Simulation summary

We ran LAK + Landauer transport on the (41-52) twinning boundary in the WC-type phase of TaN (remark: the same calculation in r2SCAN missed its lab check on pure metals' clean boundaries; a lower structure may exist; sensitive to the cell, as the crystal has few channels) and found that its RA product is 102 fΩ m², its mean electron reflection probability is 73.9 % and its specific Landauer conductance (per unit area) is 0.007250 ×10¹⁵ S/m².